Calculated properties

At the HSE06 level, a Si dopant on a Ge site in PuGe₃ (space group Pm3̄m, #221) (Si doping level: 16.7%) (remark: not the ground state; doubtful: the cells may be in different spin or electronic states, so their differences needn't come from the stated change) shows a near-Fermi-level density of states (DOS, window half-width ≈ 0.4 eV) of 0.474 states/eV per atom, a degree of spin polarisation around EF of 9.34 %, a total spin moment ms of the cell of 9.994 μ_B and a max. atomic spin moment ms of 4.785 μ_B.
At the r2SCAN level, Co₉V₂Ti (space group P4/mmm, #123) shows a near-Fermi-level density of states (DOS, window half-width ≈ 0.4 eV) of 0.900 states/eV per atom.